1. ScCuPb in F4̄3m, cubic: r2SCAN DOS near E_F (about ±0.2 eV) 0.145 states/eV per atom
2. bismuth oxytelluride (Bi₂O₂Te) in I4/mmm, tetragonal, +3% uniaxial strain along [001], other dimensions held: r2SCAN+D3(BJ) DOS near E_F (about ±0.2 eV) 0.046 states/eV per atom, strain energy 5.969 meV/atom, σ (uniaxial, tension positive) 3.105 GPa
3. Mn₂CoAl₃ in P4/mmm, tetragonal: MACE-MPA-0 (machine-learned potential) compression modulus 138 GPa
4. Ru₂HfGe₂ in I4/mmm, tetragonal: r2SCAN cell volume per atom 16.4 Å³ per atom
5. Si₃N₂O₃ in Cmcm, orthorhombic: PBEsol v_t (polycrystal) 5.914 km/s, Debye characteristic temperature from elastic data 947.0 K
6. GaAl₂B₂P₅ in R3m, rhombohedral: mTASK (remark: doubtful) CBM effective mass 0.38 mₑ
7. WMn2Pt in P4/mmm, +1.6% uniaxial strain along [110]: PBEsol net spin moment 0.48 Bohr magnetons per atom
8. zinc silicon nitride (ZnSiN₂) in R3m, rhombohedral: PET-MAD-S 1.6 (machine-learned potential) cell volume per atom 10.4 Å³ per atom